Computed values

formula & space group & functional & remark & formation energy per atom [eV per atom] \\
\hline
SiC3O8 & C2 & DFT (PBE) & doubtful: it includes the strain energy of another functional's geometry & -1.26 \\
LuGaAl$_6$O$_{12}$ & R3 & DFT (PBE) & - & -2.89 \\
ZrPtGe$_2$ & Pmn2$_1$ & DFT (PBE) & - & -0.57 \\
Pt$_4$SeS$_7$ & P3m1 & PBE+D3(BJ) & doubtful: it relaxed to a cell whose proportions differ from the given one's by over 8% & -0.45 \\